Simulation summary

1. MgSc3Au2 (P4/mmm), (101) slab, film thickness 13.0 Å: DFT-HSE06 computed Eg 0.00 eV
2. MgPd7Sb2As2 (C2/m), lead replacing arsenic (Pb_As), substitution level 1/8: r²SCAN+rVV10+SOC (remark: doubtful: it includes the strain energy of another functional's geometry) substitution energy 0.79 eV
3. Ga5Al3Se4S4 (P3m1), tellurium replacing sulfur (Te_S) (site 1 of 4), substitution level 1/12: r²SCAN+D3(BJ) a-axis lattice constant 3.682 Å, c-axis lattice parameter 32.09 Å, average distance from the impurity site to the 3 nearest atoms 2.629 Å, per-atom volume change ΔV/V0 1.931 %
4. zeta-Ti4N3, (11-20) slab, film thickness 4.5 Å: optPBE-vdW (remark: doubtful: it includes the strain energy of another functional's geometry) surface energy σ 2.69 J/m2
5. monoclinic indium germanate, rhodium replacing indium (Rh_In), substitution level 1/6: DFT-PBEsol (remark: doubtful) computed largest energy gap near the Fermi level 1.366 eV; vs lab value: undoped In2Ge2O7 (C2/m): band gap 4.43 eV
6. La3W2N6 (I4/mmm), (101) slab, film thickness 11.7 Å: DFT-r2SCAN surface energy σ 1.32 J/m2
7. LiZn2GaO4 (I-42m), copper replacing zinc (Cu_Zn), substitution level 1/8: DFT-HSE06 (remark: doubtful: the cells may be in different spin or electronic states, so their differences needn't come from the stated change) computed largest energy gap near the Fermi level 2.666 eV, computed occupied-unoccupied gap 2.666 eV, max. atomic spin moment ms 0.788 Bohr magnetons
8. B1 barium monoxide, zirconium replacing barium (Zr_Ba), substitution level 1/16: WC (remark: doubtful) cell spin magnetic moment 0.444 Bohr magnetons, max. atomic spin moment ms 0.009 Bohr magnetons
9. C15 NbCr2 (Fd-3m): vdW-DF2 density of states N(E) averaged over approximately EF ± 0.4 eV 1.233 states/eV per atom
10. Al6N2P3As (Cm), Zn substituting for Al (site 6 of 6), 1 in 18: DFT-r2SCAN substitution energy 1.49 eV
11. WSSe (Pnma), sheet, 2 layers: DFT-r2SCAN directionally averaged hole effective mass (harmonic mean) 1.072 m_e
12. In3GaP3Sb (Amm2), (010) surface, 12.5 Å film: DFT-HSE06 EA 4.08 eV
13. CaInAlF6 (P312), neutral Cu interstitial, 27-atom cell, from the pure elements: DFT-r2SCAN formation enthalpy 2.81 eV
14. Ru2PtCuAl2 (P4/mmm), (110) surface, 6.4 Å film: DFT-PBEsol surface energy σ 2.08 J/m2
15. IrSn3Pb (Aem2): PET-MAD-S 1.6 (machine-learned potential) Hill shear modulus 30.72 GPa, Young's modulus E in the Hill approximation 77.82 GPa, highest phonon frequency at q = 0 for the cell used in the calculation 151.4 cm-1, mixing energy relative to IrSn4 and IrPb4 in the P4/nbm structure 18.01 meV/atom, polycrystalline Poisson's ratio ν (Hill average) 0.267, longitudinal wave velocity of the polycrystalline aggregate 3.051 km s⁻¹
16. Ti2FeRh5B2 (P4/mbm), copper replacing rhodium (Cu_Rh) (14-fold site), substitution level 1/20: DFT-PBEsol density of states N(E) averaged over approximately EF ± 0.4 eV 0.753 states/eV per atom, electron spin polarization in an energy window around EF -30.20 %, cell spin magnetic moment 14.81 Bohr magnetons, max. atomic spin moment ms 3.074 Bohr magnetons